Calculated properties

We ran r2SCAN+rVV10 on Pca2₁ ZrO₂ with 6.25% La on cation sites, compensated by vacancies on 1.56% of O sites ((001) film, +3% biaxial strain, one Zr₃₀La₂O₆₃ SQS) and found that its V/N_cation is 36.08 Å3, its average anion off-centering along the polar direction, relative to the fluorite sites is 0.224 Å and its σ_in-plane, mean (+ tensile, − compressive) is 9.6 GPa. We ran PBEsol on HSE06 geometries on Fe on Al's site in alpha-Al2O3 (space group R-3c) (charge -1, spin 2, about C1 symmetry, nucleus: O with 3 Al at 1.81 to 1.93 Å and 1 Fe at 2.14 Å, 2.14 Å from the atom with the most spin, mean of 3 alike) and found that its Fermi contact hyperfine coupling a_iso of ¹⁷O is -11.2 MHz, its axial component of the ¹⁷O hyperfine tensor, (A∥ − A_iso)/2 is -2.57 MHz, its e²qQ/h for ¹⁷O is 2.28 MHz and its site spin magnetisation (Voronoi-cell integration) is 0.061 electrons.